We ran PBE on YH2Cl (space group P6/mmm) and found that its theoretical energy gap is 0.31 eV.
We ran PBE on NaLiB2O4 (space group I-4) (-2.4% uniaxial strain along [110]) and found that its theoretical energy gap is 6.75 eV.